DFT results

Within DFT-r2SCAN, DyMn2O6 (P-31m) (remark: not the ground state) is found to have an average DOS within approximately ±0.2 eV of the Fermi level of 0.950 states/eV per atom, a spin polarization near EF of 0.99 % and a largest single-site spin moment (m_max) of 5.075 μB. BaZnCd (C2/m) (fixed BaZnIn cell) was studied in DFT-HSE06, where its average DOS within approximately ±0.2 eV of the Fermi level equals 0.575 states/eV per atom. Within DFT-HSE06, Ba2CaAl (P4mm) (on the lattice of Sr2CaAl) is found to have an average DOS within approximately ±0.2 eV of the Fermi level of 1.002 states/eV per atom and a mean magnitude of the group velocity on the Fermi surface of 2.918 10⁵ m/s. Within rVV10, Zr3Te2 (I4/mmm) is found to have an average DOS within approximately ±0.2 eV of the Fermi level of 0.632 states/eV per atom, a Hill shear modulus of 32.01 GPa, a Hill-averaged Young's modulus of 78.88 GPa, a C11 of 128.5 GPa, a C12 of 67.77 GPa and a C13 of 18.49 GPa. RuPt2 (P-3m1) was studied in DFT-r2SCAN, where its average DOS within approximately ±0.2 eV of the Fermi level equals 1.233 states/eV per atom, its mean magnitude of the group velocity on the Fermi surface equals 4.302 10⁵ m/s, its direction-averaged ωp equals 7.406 eV, its in-plane Drude plasma frequency equals 7.851 eV, its Drude ħω_p (c-axis component) equals 6.425 eV and its direction-averaged resistivity scaling figure of merit (ρ0λ) equals 5.103 10⁻¹⁶ Ω m². Within WC, HfNi4Cu (F-43m) (fixed TaNi4Cu cell) is found to have an average DOS within approximately ±0.2 eV of the Fermi level of 0.609 states/eV per atom. Within BLYP, La2Ir2Zn (Immm) (fixed La2Ni2Zn cell) is found to have an average DOS within approximately ±0.2 eV of the Fermi level of 0.711 states/eV per atom. MnGa (Cmcm) (under +2.4% shear between [100] and [010]) was studied in TM, where its average DOS within approximately ±0.2 eV of the Fermi level equals 0.673 states/eV per atom, its mean magnitude of the group velocity on the Fermi surface equals 4.088 10⁵ m/s, its spin polarization near EF equals -34.44 % and its largest single-site spin moment (m_max) equals 3.155 μB. Within DFT-HSE06, Cu3Sn (P6_3/mmc) ((11-20) biaxial strain, ε = -1.5%) is found to have an average DOS within approximately ±0.2 eV of the Fermi level of 0.205 states/eV per atom and an average in-plane stress (σxx + σyy)/2 (tensile > 0) of -1.864 GPa. Within DFT-HSE06, TiVWN3 (P-6) is found to have an average DOS within approximately ±0.2 eV of the Fermi level of 0.048 states/eV per atom. Ba2IrPdO6 (Fm-3m) (fixed Ba2IrNiO6 cell) was studied in DFT-PBEsol, where its average DOS within approximately ±0.2 eV of the Fermi level equals 0.601 states/eV per atom, its spin polarization near EF equals -45.38 % and its largest single-site spin moment (m_max) equals 1.103 μB. Within DFT-HSE06, RuNi2Cu (P-6m2) (+1% biaxial strain in the (11-20) plane, other dimensions held) is found to have an average DOS within approximately ±0.2 eV of the Fermi level of 0.636 states/eV per atom, a mean magnitude of the group velocity on the Fermi surface of 5.199 10⁵ m/s, an E_strain of 3.319 meV per atom and an average in-plane stress (σxx + σyy)/2 (tensile > 0) of 4.415 GPa. Zn3Ag (Cmmm) was studied in DFT-r2SCAN, where its average DOS within approximately ±0.2 eV of the Fermi level equals 0.240 states/eV per atom, its mean magnitude of the group velocity on the Fermi surface equals 11.30 10⁵ m/s, its direction-averaged ωp equals 9.020 eV and its direction-averaged resistivity scaling figure of merit (ρ0λ) equals 8.466 10⁻¹⁶ Ω m². Li2CdIn (F-43m) (fixed Li2IrIn cell) was studied in DFT-r2SCAN, where its average DOS within approximately ±0.2 eV of the Fermi level equals 0.206 states/eV per atom, its mean magnitude of the group velocity on the Fermi surface equals 12.51 10⁵ m/s, its direction-averaged ωp equals 7.517 eV and its direction-averaged resistivity scaling figure of merit (ρ0λ) equals 11.16 10⁻¹⁶ Ω m². CaMg2Ga2 (I4/mmm) was studied in DFT-HSE06, where its average DOS within approximately ±0.2 eV of the Fermi level equals 0.388 states/eV per atom, its C11 equals 43.80 GPa, its C12 equals 56.67 GPa, its C13 equals 25.88 GPa, its C33 equals 101.8 GPa and its C44 equals 38.79 GPa. CaLaNi2Si4 (Amm2) (at p = 6 GPa) was studied in DFT-HSE06, where its average DOS within approximately ±0.2 eV of the Fermi level equals 0.307 states/eV per atom.